Computed values

Li3TaNb2Co3Al3 [Imm2], Imm2 order with 33% unlike pairs
functional: r²SCAN
magnetic moment: 0.0 μB/atom

tetragonal Ag2CoI4 [P-42m, tetragonal], uud spin arrangement
functional: HSE
magnetic moment: 0.1 μB/atom

MnGe3Te4 [R-3m]
functional: GGA-PBEsol
magnetic moment: 0.6 μB/atom

monoclinic La2Co2SiGeP2 [P21/m, monoclinic], ferromagnetic
functional: r²SCAN
magnetic moment: 0.1 μB/atom

rhombohedral MnBr3 [R-3, rhombohedral], AFM stacking of FM (10-10) layers
functional: HSE
magnetic moment: 0.0 μB/atom

cubic ErZrCo2 [Fm-3m, cubic]
functional: HSE
magnetic moment: 1.1 μB/atom

GdAgOS [P4/nmm]
functional: optB86b-vdW+U
magnetic moment: 1.8 μB/atom

hexagonal W2Ir3Co3 [P-6m2, hexagonal], +1.5% biaxial strain parallel to (11-20)
functional: mBEEF
magnetic moment: 0.5 μB/atom

tetragonal CeIrAl4Si2 [P4/mmm, tetragonal]
functional: PBEsol+SOC
magnetic moment: 0.0 μB/atom

tetragonal FeCo5Li2 [I4/mmm, tetragonal], uniaxially strained by -2.4% along [100], zero transverse strain
functional: r²SCAN
magnetic moment: 1.4 μB/atom

cubic Pb2CoVO6 [Fm-3m, cubic], fixed Pb2CoNbO6 cell
functional: r²SCAN
remark: doubtful: the cells may be in different spin or electronic states, so their differences needn't come from the stated change
magnetic moment: 0.4 μB/atom

CrAg3Te4 [P-42m]
functional: r²SCAN
magnetic moment: 0.2 μB/atom